Calculated properties

Compound	Space group	Case	Method	Remark	Result
iodine-doped In₂O₃ (Ia-3) containing 9.5×10²⁰ cm⁻³ of substitutional I_O (2.08% of that sublattice)	-	periodic dopants in the neutral charge state, lattice vectors of the r2SCAN-relaxed undoped host, spin-orbit effects omitted	r²SCAN	not checked against measurements	EF − E_CBM 1.191 eV
Al₇BN₈	Cm	substitutional Nb impurity at the Al site, chemically ordered alloy, 4b position with a first shell of 4 N at a mean radius of 1.90 Å, growth most favourable to this defect, μ − μ_element = -0.81 eV for Nb and -1.41 eV for Al	r2SCAN with HSE06 band edges	the host itself is unstable; the chemical potentials are unsure; an unsure finite-size correction; not checked against measurements	formation energy (charge -4, Fermi level at VBM) 22.71 eV
bare tetragonal SrTiO3(001), TiO2-ended	-	ordered monolayer of the thiol C8H18S (R-SH → RS* + H*, R = octyl, H* on a surface anion), molecular coverage 3.3 nm⁻², 1 per periodic cell	rev-vdW-DF2	-	count of tail torsion angles in the gauche state 0 per cell; mean count of surface attachment bonds 1 per molecule; bond distance between the adsorbate S and the surface Ti 2.33 Å
substitutional defect Ca_Mo in an unsupported 2H-MoS₂ sheet one monolayer thick	-	-	r2SCAN+rVV10 with spin–orbit coupling	such values missed their lab check	(-1/-2) level relative to the valence band maximum 1.76 eV; (-1/-2) level's depth below the conduction band minimum -0.03 eV; ε(-1/-2) vs. vacuum -4.37 eV